Computed values

- c-silicon, neutral O interstitial defect, periodic cell with 32 atoms: SCAN calculated largest E_g near the Fermi energy 0.799 eV, calculated energy gap between occupied and unoccupied states 0.799 eV; vs observed: undoped Si (Fd-3m): band gap 1.1 eV (bulk)
- WMoO4 (space group Cm), sheet, 1 layer: r2SCAN meta-GGA electron affinity χ 5.63 eV
- A-gadolinia, (0001) surface plane, 17.5 Å thick film: DFT (PBEsol) ionization potential 5.85 eV
- TiSnS4 (space group C2/m), sheet, 2 layers: DFT (PBE) (remark: doubtful) electron work function 6.34 eV
- Nb2AsP (space group No. 44): PET-OMAD-S (machine-learned potential) mean atomic volume 16.4 A^3/atom
- CaTiO3 (calcium titanium oxide) (space group No. 74): GW (G₀W₀@PBE) calculated band gap 3.68 eV; vs observed: CaTiO3 (perovskite): band gap 3.5 eV (approximate value)
- InAuSb2 (space group No. 160), (11-20) surface plane, 4.5 Å thick film: DFT (PBEsol) electron work function 4.46 eV
- Zn6S5Se (space group No. 8), Sb substitutional on S (site 1 of 5), 1-in-10 replacement: DFT-LDA (remark: doubtful: the moment doesn't fit the electron count, so bands are partly filled on this k-mesh) net spin magnetic moment per cell 0.554 μB, maximum local spin moment 0.279 μB